Simulation summary

With CCSD(T)//ωB97X-D3(BJ), we obtain for the gas-phase reaction e + TiH3Cl → TiH3 + Cl⁺ + 2e (remark: not checked against measurements) a thermochemical threshold energy at 0 K of 17.46 eV.

Calculations on the gas-phase reaction e + GaOCl → GaCl + O⁺ + 2e with CCSD(T)//ωB97X-D3(BJ) (remark: not checked against measurements) yield a thermochemical threshold energy at 0 K of 16.66 eV.

With ωB97M-V//ωB97X-D3(BJ), we obtain for the gas-phase ion-pair formation e⁻ + TaMe3 → TaMe2⁺ + CH3⁻ + e⁻ (remark: not checked against measurements; a ground state's spin is unsure; spin-contaminated) a thermochemical threshold energy at 0 K of 9.71 eV.

Calculations on the gas-phase dissociative electron attachment e⁻ + CoCl2(NMe3) → CoCl(NMe3)⁻ + Cl with r2SCAN-D4//ωB97X-D3(BJ) (remark: not checked against measurements) yield a thermochemical threshold energy at 0 K of 3.91 eV.

With B2GP-PLYP-D3(BJ)//ωB97X-D3(BJ), we obtain for the gas-phase dissociative electron attachment e⁻ + MeNH2 → NHMe⁻ + H (parent molecule: methylamine) (remark: not checked against measurements) a thermochemical threshold energy at 0 K of 3.76 eV.

With CCSD(T)//ωB97X-D3(BJ), we obtain for the gas-phase dissociative ionization e⁻ + GeMe3Br → GeMe2Br⁺ + CH3 + 2 e⁻ (remark: not checked against measurements) a thermochemical threshold energy at 0 K of 10.32 eV.

With r2SCAN-D4//ωB97X-D3(BJ), we obtain for the H-loss channel forming GeH2(CF3)⁻ in DEA to gaseous GeH3(CF3) (remark: not checked against measurements) a thermochemical threshold energy at 0 K of 1.14 eV.

Calculations on the gas-phase dissociative electron attachment e⁻ + BH2(NMe3) → BH(NMe3) + H⁻ with B2GP-PLYP-D3(BJ)//ωB97X-D3(BJ) (remark: not checked against measurements; a ground state's spin is unsure) yield a thermochemical threshold energy at 0 K of 3.64 eV.

With B2GP-PLYP-D3(BJ)//ωB97X-D3(BJ), we obtain for the gas-phase dissociative ionization e⁻ + GeMe3Et → GeMe3⁺ + C2H5 + 2 e⁻ (remark: not checked against measurements) a thermochemical threshold energy at 0 K of 9.51 eV.

With CCSD(T)//ωB97X-D3(BJ), we obtain for the gas-phase dissociative electron attachment e⁻ + Al(vinyl)Cl → AlCl + C2H3⁻ (remark: not checked against measurements) a thermochemical threshold energy at 0 K of 1.10 eV.

With B2GP-PLYP-D3(BJ)//ωB97X-D3(BJ), we obtain for ion-pair production in the gas phase (e + BCl3(NH3) → BCl2(NH3)⁺ + Cl⁻ + e) (remark: not checked against measurements) a thermochemical threshold energy at 0 K of 6.94 eV.

With r2SCAN-D4//ωB97X-D3(BJ), we obtain for the gas-phase ion-pair formation e⁻ + SiMe2(OSiMe3)2 → SiMe2(OSiMe3)⁺ + OSiMe3⁻ + e⁻ (parent molecule: octamethyltrisiloxane) (remark: not checked against measurements) a thermochemical threshold energy at 0 K of 8.81 eV.

With ωB97M-V//ωB97X-D3(BJ), we obtain for electron ionization of gaseous MoH with loss of a neutral hydrogen atom to leave Mo⁺ + 2e⁻ (remark: not checked against measurements) a thermochemical threshold energy at 0 K of 9.28 eV.

Calculations on the gas-phase dissociative ionization e⁻ + Ga(NEt2) → Ga⁺ + NEt2 + 2 e⁻ with B2GP-PLYP-D3(BJ)//ωB97X-D3(BJ) (remark: not checked against measurements) yield a thermochemical threshold energy at 0 K of 9.14 eV.

With B2GP-PLYP-D3(BJ)//ωB97X-D3(BJ), we obtain for the gas-phase reaction e + LaH3 → LaH2 + H⁺ + 2e (remark: not checked against measurements) a thermochemical threshold energy at 0 K of 16.37 eV.

With PBE0-D3(BJ)//ωB97X-D3(BJ), we obtain for ion-pair production of Br⁻ and the loosely bound complex [GeH2]⁺ from GeH2Br by electron impact in the gas phase (remark: not checked against measurements) a thermochemical threshold energy at 0 K of 8.14 eV.

Calculations on the F-loss channel forming CF2CF2CN⁻ in DEA to gaseous C2F5CN (parent molecule: pentafluoropropionitrile) with r2SCAN-D4//ωB97X-D3(BJ) (remark: not checked against measurements) yield a thermochemical threshold energy at 0 K of 3.02 eV.

With B2GP-PLYP-D3(BJ)//ωB97X-D3(BJ), we obtain for the gas-phase electron-impact dissociative ionization e + IrCl(OH) → Ir(OH)⁺ + Cl + 2e (remark: not checked against measurements) a thermochemical threshold energy at 0 K of 12.68 eV.

Calculations on the gas-phase dissociative ionization e⁻ + Hf(vinyl)(OMe)3 → Hf(vinyl)(OMe)2 + OCH3⁺ (rearranged) + 2 e⁻ with PBE0-D3(BJ)//ωB97X-D3(BJ) (remark: not checked against measurements) yield a thermochemical threshold energy at 0 K of 12.42 eV.

With ωB97M-V//ωB97X-D3(BJ), we obtain for ion-pair production in the gas phase (e + PtH2 → PtH⁺ + H⁻ + e) (remark: not checked against measurements; unsure, as CCSD(T) disagrees; spin-contaminated) a thermochemical threshold energy at 0 K of 11.41 eV.

With B2GP-PLYP-D3(BJ)//ωB97X-D3(BJ), we obtain for the gas-phase dissociative electron attachment e⁻ + ZrCl2(NMe2) → ZrCl(NMe2)⁻ + Cl (remark: not checked against measurements) a thermochemical threshold energy at 0 K of 4.65 eV.

With PBE0-D3(BJ)//ωB97X-D3(BJ), we obtain for the gas-phase dissociative electron attachment e⁻ + Ti(NH2)(NMe2)2 → Ti(NH2)(NMe2) + NMe2⁻ (remark: not checked against measurements; a structure keeps a stray imaginary mode) a thermochemical threshold energy at 0 K of 3.05 eV.

With ωB97M-V//ωB97X-D3(BJ), we obtain for the gas-phase dissociative electron attachment e⁻ + AlH2(NMe3) → AlH(NMe3)⁻ (as loosely held pieces) + H (remark: not checked against measurements) a thermochemical threshold energy at 0 K of 2.87 eV.

With r2SCAN-D4//ωB97X-D3(BJ), we obtain for the gas-phase ion-pair formation e⁻ + CF2=CH → CF2⁺ + CH⁻ + e⁻ (parent molecule: 2,2-difluorovinyl radical) (remark: not checked against measurements) a thermochemical threshold energy at 0 K of 14.86 eV.